First-principles data

GGA-PBE run on RuCuAl4 in P21/m (remark: doubtful: it includes the strain energy of another functional's geometry) finished: formation energy from the elements = -0.20 eV per atom
GGA-PBEsol run on TiGeSi in C2/c finished: formation energy from the elements = -0.57 eV per atom
GGA-PBE run on SnSi2Ge3 in Cm (remark: doubtful: it includes the strain energy of another functional's geometry) finished: formation energy from the elements = 0.08 eV per atom
LDA run on CdTe (remark: doubtful: it includes the strain energy of another functional's geometry) finished: formation energy from the elements = -0.32 eV per atom [measured: formation enthalpy = -92.5 kJ/mol (single crystal, 298 K)]
MS2 run on ordered NaCl0.5Br0.5 in No. 166 (remark: doubtful: it includes the strain energy of another functional's geometry) finished: formation energy from the elements = -1.82 eV per atom
optB88-vdW run on S5Ta3Te in No. 8 (remark: doubtful: it includes the strain energy of another functional's geometry) finished: formation energy from the elements = -1.13 eV per atom
GGA-PBE run on Be2CaGe2 in No. 129 (remark: doubtful: it includes the strain energy of another functional's geometry) finished: formation energy from the elements = -0.28 eV per atom
MACE-MPA-0 (machine-learned potential) run on Ge2Mn6Si4Y in No. 191 finished: formation energy from the elements = -0.40 eV per atom